DFT-r2SCAN predicts that the (001) surface of RuRh4 in I4/m (3.8 Å film) has a DOS within ~0.2 eV of EF of 2.015 states/eV per atom. DFT-r2SCAN gives the (010) surface of Y2CrMoCSi2 in Cm (9.3 Å film) a DOS within ~0.2 eV of EF of 0.438 states/eV per atom. DFT-PBEsol predicts that a (010) slab of orthorhombic Pt4Pd3 in Immm (9.8 Å thick) has a DOS within ~0.2 eV of EF of 1.853 states/eV per atom. DFT-HSE06 gives a neutral Cu vacancy (site 2 of 2) in Cu3AlS4 in I-42m (40-atom cell, from the pure elements) (remark: doubtful: it includes the strain energy of another functional's geometry) a formation energy E_f of 2.3 eV. DFT-r2SCAN predicts that a neutral Y vacancy defect in rhombohedral LaYP2 in R-3m (supercell size: 28 atoms) has a DOS within ~0.4 eV of EF of 0.444 states/eV per atom. DFT-HSE06 gives tetragonal FrCs2NbO4 in I-42m a theoretical VBM–CBM gap of 4.6 eV. DFT-PBEsol predicts that neutral Fe on the Pt site (site 1 of 2) in tetragonal FePt3 in I4/mmm (supercell size: 32 atoms) has a DOS within ~0.4 eV of EF of 1.011 states/eV per atom, a spin polarization near the Fermi level of -18.72 %, a net μ_spin per cell of 33.47 μ_B and a largest on-site spin moment of 3.139 μ_B. DFT-PBEsol gives a (110) slab of tetragonal MgSc2Co in P4/mmm (6.6 Å thick) a specific surface energy of 1.3 J/m2.